Calculated properties

PET-OMAD-S (machine-learned potential) gives a 2D form of Hf2Ti2S4TeSe3 (uniaxial strain of +1.5% parallel to the shortest primitive vector, no Poisson relaxation) a ΔE vs. the undeformed cell of 1.527 meV atom⁻¹ and a uniaxial stress (tension positive) of 0.894 N/m.
PBE predicts that Ni3Cu3Sn2 [P-6m2] (+4.5% shear strain between [11-20] and [1-100]) has a density of states within about 0.2 eV of the Fermi energy of 0.515 states/eV per atom.
PBEsol predicts that LiAlPBr [R3m, No. 160] has a ΔE_f of -0.24 eV atom⁻¹.
PBE gives a 2D form of In4Se3S a hole effective mass (harmonic mean over directions) of 4.296 m0.
r²SCAN gives TaGeSi [Fdd2, No. 43] (+0.5% axial strain in the [100] direction) a density of states within about 0.2 eV of the Fermi energy of 0.255 states/eV per atom, a ΔE vs. the undeformed cell of 0.373 meV atom⁻¹ and a uniaxial normal stress (compression negative) of 1.667 GPa.
PET-OMat-S (machine-learned potential) predicts that NiPd [P4/nmm, No. 129] has a ΔE_f of 0.01 eV atom⁻¹.
r²SCAN predicts that SrZn2Ge2 [I4/mmm] (at 1 GPa) has a density of states within about 0.2 eV of the Fermi energy of 0.175 states/eV per atom.
PBE gives CaMnSnO4 [Imma] a ΔE_f of -1.96 eV atom⁻¹.
r²SCAN predicts that K3TaNb2O9 [P4/mmm, No. 123] has a ΔE_f of -2.86 eV atom⁻¹.
PBEsol predicts that Sb6C5Se5 [Cm, No. 8] has a density of states within about 0.4 eV of the Fermi energy of 0.250 states/eV per atom.
PBEsol predicts that ZrN [P63/mmc, No. 194] (initial space group P63/mmc) (remark: doubtful) has a ⟨v_F⟩ of 4.744 10⁵ m/s.
GFN1-xTB (tight binding) predicts that GaB7N4P4 [Pmm2] has an average volume per atom of 12.8 A^3/atom.
PBE+D3(BJ) predicts that MgH4ZnO4 [P2/m, No. 10] (+1.2% isotropic strain within the (100) plane) has a lowest zone-center optical phonon frequency (negative if imaginary) of 145.1 1/cm, a one-third of the trace of the high-frequency dielectric tensor of 2.997 and a zero-frequency electronic refractive index (directional average) of 1.731.
HSEsol gives WPtS2Se2 [P2/m, No. 10] a theoretical E_gap of 0.00 eV.
r²SCAN predicts that cubic AlAs has a m_e* of 0.31 m0. Experiment gives AlAs (F-43m) an electron mass of 0.71 m_e (low temperature).
LDA gives ZnTiCl6 [R-3] an average volume per atom of 20.1 A^3/atom.
rev-vdW-DF2 predicts that Ga3ScB2N6 [P3m1] has an average volume per atom of 10.7 A^3/atom.
r2SCAN+D3(BJ) gives SnGeO3 [C2/m, No. 12] ((001)-plane biaxial strain: +1.5%, cell clamped out of plane) a hole effective mass (harmonic mean over directions) of 0.450 m0.
GLLB-SC gives BaZrO2Cl2 [P4mm, No. 99] (P = 16 GPa) a m_e* of 0.81 m0.
r2SCAN+rVV10 predicts that Ta2Se5 [Cmmm, No. 65] has a theoretical E_gap of 0.00 eV.
rev-vdW-DF2 predicts that BiBr [C2/m, No. 12] has a hole effective mass (harmonic mean over directions) of 0.429 m0.
LDA gives Ti3V2C2N3 [R3m, No. 160] (under +3.6% shear between [0001] and [1-100]) a density of states within about 0.2 eV of the Fermi energy of 0.440 states/eV per atom, a ΔE vs. the undeformed cell of 8.931 meV atom⁻¹ and a shearing stress of 8.923 GPa.
PBEsol+D3 gives Ge5SiN8 [R-3m, No. 166] a m_e* of 0.39 m0.
r²SCAN predicts that ZnWO4 [C2/c, No. 15] (remark: doubtful: it includes the strain energy of another functional's geometry) has a ΔE_f of -2.08 eV atom⁻¹. In the lab, ZnWO4 (monoclinic, P2/c) shows a formation enthalpy of -1230.9 kJ/mol (298 K).
PBE predicts that Li4MnCo3O8 [R-3m, No. 166] (-2% isotropic strain within the (0001) plane) has a magnetic moment of 0.12 Bohr magnetons per atom.
PBE gives In2Al2P3As [Pm, No. 6] a m_e* of 0.32 m0.
PBEsol gives TaTiRu3Co3 [P4mm, No. 99] a density of states within about 0.2 eV of the Fermi energy of 1.172 states/eV per atom.
r²SCAN predicts that Ge2SbScTe5 [P3m1] (remark: doubtful: it includes the strain energy of another functional's geometry) has a ΔE_f of -0.43 eV atom⁻¹.
PBEsol gives MgAg3 [Pm-3m, No. 221] (keeping the MgPd3 lattice) a compression modulus of 181 GPa.
MACE-MPA-0 (machine-learned potential) predicts that GeAs2CSe5 [P3m1, No. 156] (remark: doubtful: it includes the strain energy of another functional's geometry) has a ΔE_f of 0.40 eV atom⁻¹.
rev-vdW-DF2 gives TaTiRu2Co2 [Imm2, No. 44] (-1.5% isotropic strain within the (010) plane) a theoretical E_gap of 0.00 eV.
HSE06 predicts that 2H-WSe2 [P63/mmc] (-1% biaxial strain in the (0001) plane) (remark: doubtful: the step to a band edge, which was taken from another method's bands, may not hold here) has a theoretical E_gap of 1.33 eV. In the lab, unstrained WSe2 (P63/mmc) shows a band gap of 1.22 eV (indirect).